Calculated properties

orthorhombic Tl2OsCl3Br3 in Fmm2, +3.6% (001) biaxial strain by SevenNet-l3i5 (machine-learned potential) -> total energy per atom referenced to zero strain 2.783 meV atom⁻¹, mean biaxial stress (tension positive) 0.383 GPa
tetragonal RbCdSb in P4/nmm, +2.4% equibiaxial strain in (001), other strain components zero by LDA (remark: doubtful) -> total energy per atom referenced to zero strain 7.523 meV atom⁻¹
Sb6STe8, isolated sheet, under an in-plane biaxial strain of +1.6% by MACE-MPA-0 (machine-learned potential) -> total energy per atom referenced to zero strain 3.163 meV atom⁻¹, avg. in-plane σ_2D (tension > 0) 0.956 N/m
orthorhombic GaAlAsSb in Pmm2, -1.5% [100] uniaxial strain by PET-OMat-S+D3(BJ) (machine-learned potential) -> total energy per atom referenced to zero strain 1.714 meV atom⁻¹, axial stress under uniaxial loading (tensile positive) -1.413 GPa
orthorhombic Ba2CaTi3O9 in Amm2, +1.5% equibiaxial strain in (001), other strain components zero by rigid-ion Morse (force field) (remark: doubtful) -> total energy per atom referenced to zero strain 6.722 meV atom⁻¹, mean biaxial stress (tension positive) 5.596 GPa
rhombohedral BaTiO3 in R3m, +3% biaxial strain in the (0001) plane, other dimensions held by GGA-PBE -> total energy per atom referenced to zero strain 18.21 meV atom⁻¹, mean biaxial stress (tension positive) 6.861 GPa
C, isolated sheet, under an in-plane biaxial strain of +1% by TPSS -> total energy per atom referenced to zero strain 6.054 meV atom⁻¹, avg. in-plane σ_2D (tension > 0) 3.962 N/m
HfZrSe2Te2, isolated sheet, under an in-plane biaxial strain of +3% by GGA-PBE -> total energy per atom referenced to zero strain 14.95 meV atom⁻¹, avg. in-plane σ_2D (tension > 0) 1.786 N/m
monoclinic Li2TaNbO6 in C2, [010] axis strained by +1%, remaining dimensions unchanged by SevenNet-l3i5+D3(BJ) (machine-learned potential) -> total energy per atom referenced to zero strain 0.720 meV atom⁻¹, axial stress under uniaxial loading (tensile positive) 1.930 GPa
orthorhombic La3ReO8 in Cmcm, sheared by +1.12% between the [010] and [100] axes by PET-OMat-S+D3(BJ) (machine-learned potential) -> total energy per atom referenced to zero strain 0.386 meV atom⁻¹, shear stress τ 0.793 GPa
Pt3NiGeSi3 in Pm, +3% uniaxial strain along [001], other dimensions held by PET-OMat-S (machine-learned potential) -> total energy per atom referenced to zero strain 8.999 meV atom⁻¹, axial stress under uniaxial loading (tensile positive) 6.104 GPa
tetragonal ordered HgS0.75Te0.25 in I-42m, -1.2% (001) biaxial strain by GGA-PBEsol -> total energy per atom referenced to zero strain 1.037 meV atom⁻¹, mean biaxial stress (tension positive) -0.493 GPa
orthorhombic LaCoO3 in Imma, -3% (010) biaxial strain by CHGNet 0.3.0 (machine-learned potential) -> total energy per atom referenced to zero strain 10.10 meV atom⁻¹, mean biaxial stress (tension positive) -4.544 GPa
LiBiTiSnO6 in R3, +0.75% uniaxial strain along [11-20] by PET-OMat-S (machine-learned potential) -> total energy per atom referenced to zero strain -0.063 meV atom⁻¹, axial stress under uniaxial loading (tensile positive) -0.026 GPa
MgCu2-type BaPd2, +2.4% equibiaxial strain in (001), other strain components zero by RPBE -> total energy per atom referenced to zero strain 9.639 meV atom⁻¹, mean biaxial stress (tension positive) 2.687 GPa
BaSrHf2O6 in P4/mmm, +1% uniaxial strain along [001], other dimensions held by SCAN -> total energy per atom referenced to zero strain 1.381 meV atom⁻¹, axial stress under uniaxial loading (tensile positive) 3.475 GPa